Ba2Bi2O2Se3 (space group C2/m, monoclinic), Sn_Bi, substitution level 1/6 / DFT-r2SCAN / cell parameter a: 14.03 angstrom / cell length b: 4.183 angstrom / c: 9.976 angstrom / average nearest-neighbor distance at the doped site: 2.001 angstrom / per-atom volume change ΔV/V0: -0.354 %
Pd2Au2Ag3 (space group C2/m, monoclinic) / DFT-PBEsol / electronic DOS in a window of about ±0.2 eV centered on the Fermi energy: 0.311 states/eV per atom / VRH shear modulus G: 45.25 GPa / Hill-averaged Young's modulus: 123.9 GPa / Poisson's ratio (Hill): 0.369 / longitudinal sound velocity vl (polycrystalline): 3.980 km s⁻¹ / shear sound speed (polycrystalline): 1.814 km s⁻¹
Hf2CBi (space group P63/mmc), (11-20) surface, 6.8 Å film / DFT-r2SCAN / WF: 3.97 eV
PtNi3 (space group I4/mmm), (100) surface, 9.0 Å film / HSEsol / calculated Eg: 0.00 eV
Cu4CoSnSiS7 (space group P1, triclinic) / PET-OMat-S+D3(BJ) (machine-learned potential) (remark: not the ground state) / shear sound speed (polycrystalline): 2.541 km s⁻¹ / θD from the mean sound velocity: 323.5 K
Sc4AsSb3 (space group Cmmm, orthorhombic), Ge_As, substitution level 1/4 / DFT-r2SCAN / cell parameter a: 8.209 angstrom / cell length b: 11.57 angstrom / c: 4.080 angstrom / mean distance between the dopant and its 6 nearest neighbours: 2.797 angstrom / per-atom volume change ΔV/V0: 0.211 %
Sr4CaO5 (space group I4/m, tetragonal), Na_Ca, substitution level 1/4 / DFT-r2SCAN / cell parameter a: 8.054 angstrom / c: 5.107 angstrom / mean distance between the dopant and its 6 nearest neighbours: 2.637 angstrom / per-atom volume change ΔV/V0: 0.346 %
Hf2S3Se (space group P21/m, monoclinic), 2D sheet, 3 ML / rVV10 / calculated Eg: 0.87 eV
Sc2Au3Ag(110) slab (space group P4mm, tetragonal), 9.9 Å thick layer / DFT-PBEsol / surface formation energy: 1.26 J/m2
La6GeTe5 (space group C2/m, monoclinic), Br_Te (site 3 of 3), substitution level 1/15 / DFT-r2SCAN / substitution energy E_sub: 0.45 eV
YLu5Al2N2 (space group I4/mmm, tetragonal) / MACE-MPA-0 (machine-learned potential) / heat of formation: -0.99 eV atom⁻¹
TiTaMo4(100) slab (space group Cmmm, orthorhombic), 4.4 Å thick layer / DFT-r2SCAN / electronic DOS in a window of about ±0.2 eV centered on the Fermi energy: 1.492 states/eV per atom
LiAlSnSe4 (space group Imma, orthorhombic) / DFT-PBEsol / median photon energy of the optical transitions: 4.404 eV
Fr2LiInCl6 (space group Fm-3m), neutral Cl vacancy, 30-atom cell / vdW-DF2 / cell spin magnetic moment: 0.990 μ_B / largest local spin magnetic moment μ_spin: 0.324 μ_B
HgC4N2H4Br2 (space group C2/m, monoclinic) / r2SCAN+D3(BJ) / calculated largest gap near EF: 2.264 eV / calculated energy separation between the highest filled and lowest empty states: 2.264 eV
HfSTe (space group P21/m, monoclinic), V_Hf^×, supercell size: 24 atoms / rVV10 / electronic DOS in a window of about ±0.4 eV centered on the Fermi energy: 0.070 states/eV per atom
AgCuSb (space group P4/nmm, tetragonal), Si_Sb, substitution level 1/8 / DFT-r2SCAN / cell parameter a: 4.181 angstrom / c: 6.312 angstrom / mean distance between the dopant and its 9 nearest neighbours: 2.654 angstrom / per-atom volume change ΔV/V0: -2.267 %
Li2ZnSi(0001) slab (space group P63/mmc, hexagonal), 4.1 Å thick layer / DFT-HSE06 (remark: doubtful: it includes the strain energy of another functional's geometry) / surface formation energy: 0.43 J/m2
YPd3Au4(100) slab (space group Immm, orthorhombic), 4.0 Å thick layer / DFT-r2SCAN / surface formation energy: 1.36 J/m2
Sc3Ir2Ni(101) slab (space group P4/mmm, tetragonal), 9.0 Å thick layer / DFT-r2SCAN / WF: 3.33 eV
stannite-type Cu2CdSiTe4 / revPBE0 / calculated largest gap near EF: 2.089 eV / calculated energy separation between the highest filled and lowest empty states: 2.089 eV
Ga8P5Sb3 (space group R3), neutral Sb-on-Ga antisite (next to 4 P), 32-atom cell, from the pure elements / r2SCAN+D4 / defect formation energy: 0.93 eV
Hf2VS4Te2, neutral S vacancy (next to 1 Hf and 2 V) in a sheet, 27-atom cell / DFT-PBEsol / electronic DOS in a window of about ±0.4 eV centered on the Fermi energy: 0.449 states/eV per atom / spin polarisation of the electronic states near the Fermi level: 15.14 % / cell spin magnetic moment: 5.096 μ_B / largest local spin magnetic moment μ_spin: 1.322 μ_B
V2Se5 (space group Pmmn) / rev-vdW-DF2 / calculated Eg: 0.15 eV